DFT (r2SCAN) run on interstitially incorporated Na in amorphous W₄N, largest interstitial voids as initial sites, relaxed, arithmetic mean over sites (remark: a learned potential made the glass) finished: Bader partial charge of sodium at the transition state of the lowest-activation-energy hop = 0.74 e, V_Bader(Na) at the lowest-barrier saddle point = 6.4 Å^3, local moment on the Na atom at the top of the lowest migration barrier = 0.0 μB, d_min(Na–X), X = any atom, at the lowest-energy-barrier saddle point = 2.14 Å
DFT (r2SCAN) run on an extra Na atom in amorphous SiO2 of ordinary density, built by bond switching, charge 0, mean over cells (remark: the glass is a bond-switching model; charge or spin leaves the guest in some cells) finished: Bader charge of Na at the migration saddle point = 0.79 e, total magnetisation at the diffusion saddle point = 1 μB, nearest-neighbor distance of Na at the transition state of migration = 2.37 Å, deformation energy of the glass at the diffusion transition state = 0.20 eV
r2SCAN+rVV10 run on one Na atom on a suspended graphene membrane with two adjacent carbon atoms missing, at the relaxed adatom position finished: Bader charge of Na = 0.91 e, Hirshfeld magnetic moment of Na = 0.00 μB, net spin magnetization = 0 μB, shortest Na–C distance d_min = 2.58 Å
r2SCAN (VASP) run on Ge (Fd-3m), interstitial Na at the intrinsic stacking fault on (111), charge +1 finished: sodium Bader net charge at the most energetically favourable site within the fault = 0.8 e, minimum Na–Ge separation for the most stable site within the fault = 2.734 Å, Bader charge on Na in the bulk-like region far from the fault = 0.8 e, shortest nearest-neighbour distance d(Na–Ge) at a site remote from the fault = 2.606 Å
DFT (r2SCAN) run on Na atom dissolved interstitially in amorphous SiOCN with 11% H content, charge state +1, averaged over the lowest-energy site in each cell (remark: the glass is a bond-switching model) finished: Bader charge of Na = 0.92 e, net spin magnetization = 0 μB
DFT (r2SCAN) run on interstitially incorporated Na in amorphous Si₄O₅N₂, q = 0, mean over supercells (remark: a learned potential made the glass; charge or spin leaves the guest in some cells) finished: Bader charge of Na at the migration saddle point = 0.91 e, total magnetisation at the diffusion saddle point = 1 μB, nearest-neighbor distance of Na at the transition state of migration = 2.38 Å, deformation energy of the glass at the diffusion transition state = 3.27 eV